* monoclinic Y₄N₂STe₂ [C2/m], neutral Hᵢ, 27-atom cell, from the pure elements: DFT (PBEsol) defect formation energy 0.04 eV
* L12 Pt3Ag [Pm-3m], Y substituting for Ag, 1 in 8: r2SCAN meta-GGA density of states within about 0.4 eV of the Fermi level 0.825 states/eV per atom
* ordered PtS₁.₅Se₀.₅, Sb_{S} (site 3 of 3) in a sheet, 1 in 18: r2SCAN meta-GGA (remark: doubtful) work function 6.12 eV
* Ga3PSb2 [Pmm2], Pb substituting for Ga (site 2 of 4), 1 in 12: HSE06 hybrid DFT calculated gap between filled and empty levels 0.000 eV
* orthorhombic LaFeAl₄ intermetallic [Pmma], (001) surface plane, 13.8 Å film: optPBE-vdW (remark: doubtful: it includes the strain energy of another functional's geometry) surface energy 1.23 J/m2
* monoclinic manganese ruthenium bismuth phosphide MnRuBi₂P₂ [Pm]: DFT (PBEsol) (remark: doubtful: it relaxed to a cell whose proportions differ from the given one's by over 8%) energy of formation -0.12 eV/atom
* tetragonal Y₃Ru₂Zn intermetallic [P4/mmm], (110) surface plane, 7.2 Å film: r²SCAN+SOC density of states within about 0.2 eV of the Fermi level 0.930 states/eV per atom
* rhombohedral Fe₃Ir intermetallic [R3̄m], (0001) surface plane, 4.3 Å film: HSE06 hybrid DFT work function 3.88 eV
* orthorhombic zinc tantalum niobium nitride ZnTaNbN₄ [Imma]: r2SCAN meta-GGA (remark: doubtful: the cell and its end members may not have kept one structure) energy of mixing from ZnTa2N4 and ZnNb2N4 in the Fd-3m structure 0.868 meV/atom
* WPt2Ni2 [C2/m], neutral W vacancy, 30-atom cell, from the pure elements: PET-OMat-S (machine-learned potential) defect formation energy 2.90 eV
* orthorhombic YGa₄ intermetallic [Imma], (100) surface plane, 4.4 Å film: r²SCAN+SOC (remark: doubtful: it includes the strain energy of another functional's geometry) surface energy 0.91 J/m2
* Ti3Cu [P4/mmm]: r2SCAN meta-GGA lattice constant a 2.887 Å, lattice constant c 7.530 Å; vs observed: a = 4.16, c = 3.59 Å (CuTi3 type)
* orthorhombic Pd₅Au₂Cu intermetallic [Pbam], neutral Pd_{Cu}, 32-atom cell: HSE12s density of states within about 0.4 eV of the Fermi level 0.586 states/eV per atom
* monoclinic sodium palladium nickel oxide Na₂PdNiO₄ [P2/m], Cu_{Pd}, 25% Cu: r2SCAN meta-GGA spin polarisation near the Fermi level 37.98 %, largest spin moment on one atom 1.514 μB
* trigonal W₂TiSiC₄ [P3m1], (112̄0) surface plane, 6.4 Å film: PET-MAD-S 1.6 (machine-learned potential) (remark: doubtful: the cells may differ in a second way, such as a distortion that only some of them made, so their differences needn't come from the stated change) surface energy 1.72 J/m2
* hexagonal UHg₂ intermetallic [P6/mmm], (101̄0) surface plane, 8.8 Å film: r2SCAN meta-GGA surface energy 1.00 J/m2
* rhombohedral lithium barium niobium oxide LiBa₅Nb₄O₁₅ [R3̄m], neutral Va_{Ba} (site 1 of 3), 25-atom cell: HSE06 hybrid DFT density of states within about 0.4 eV of the Fermi level 0.359 states/eV per atom
* trigonal ScPd₂In₂ intermetallic [P3̄m1], (0001) surface plane, 5.5 Å film: HSE06 hybrid DFT work function 4.25 eV
* Rb4PtP2 [C2/m]: DFT (PBEsol) density of states within about 0.4 eV of the Fermi level 0.693 states/eV per atom
* rhombohedral Al₇P₄Sb₃ [R3], neutral Va_{Sb}, 42-atom cell: r2SCAN meta-GGA net spin moment of the cell 1 μB, largest spin moment on one atom 0.124 μB
* trigonal CuAs₂Se [P3m1], 2D slab, 2 layers: r2SCAN meta-GGA (remark: doubtful) work function 4.35 eV
* ZrSnSe4 [Cmc21], sheet, 3 layers: DFT-LDA ionization energy 5.05 eV
* HfSnS2 [R-3m]: HSE06 hybrid DFT density of states within about 0.2 eV of the Fermi level 0.387 states/eV per atom, mean Fermi velocity 8.092 10⁵ m/s
* Ta4Nb2C5 [C2/m], (110) surface, 13.5 Å film: r²SCAN+SOC (remark: doubtful: it includes the strain energy of another functional's geometry) surface energy 2.94 J/m2
* rhombohedral titanium molybdenum carbide Ti₂Mo₂C₃ [R3̄m], neutral Va_{Ti}, 28-atom cell: DFT (PBEsol) density of states within about 0.4 eV of the Fermi level 0.339 states/eV per atom
* Ga3AlP3As [Pmm2], Zn substituting for Al, 1 in 4: SevenNet-l3i5 (machine-learned potential) substitution energy 0.69 eV
* monoclinic Ba₂Mn₂As₂O [C2/m], neutral Va_{O}, 28-atom cell: HSE06 hybrid DFT calculated widest gap near the Fermi level 1.070 eV, calculated gap between filled and empty levels 1.070 eV, net spin moment of the cell 0.000 μB, largest spin moment on one atom 4.450 μB
* hexagonal Zr₃IrNi₂Zn₃ intermetallic [P6̄2m], (101̄0) surface plane, 6.1 Å film: DFT-LDA density of states within about 0.2 eV of the Fermi level 1.064 states/eV per atom
* orthorhombic Ta₄Mo₃Ir intermetallic [Pmmm]: rVV10 (remark: doubtful: the average over energy may be far from the value at the Fermi level itself, and can even change the other way) density of states within about 0.4 eV of the Fermi level 0.558 states/eV per atom
* monoclinic ordered Mg₀.₆₂₅Zn₀.₃₇₅O [P2/m], Ga_{Mg} (site 3 of 3), 1 in 10: HSE06 hybrid DFT (remark: doubtful: it includes the strain energy of another functional's geometry) substitution energy 4.60 eV
* trigonal cesium bismuth fluoride Cs₂BiF₆ [P3̄m1], neutral Va_{F}, 27-atom cell, from the pure elements: r2SCAN meta-GGA (remark: doubtful: the cells may differ in a second way, such as a distortion that only some of them made, so their differences needn't come from the stated change) defect formation energy 1.40 eV
* tetragonal barium gold tin arsenide Ba₂Au₃Sn₄As [P4̄m2], neutral Va_{Ba}, 30-atom cell, from the pure elements: HSE06 hybrid DFT (remark: doubtful: it includes the strain energy of another functional's geometry) defect formation energy 3.67 eV